Calculated properties

When rhombohedral In3AlN4 in R3m, rhombohedral is calculated with LDA+SOC, the volume is 13.8 Å³/atom.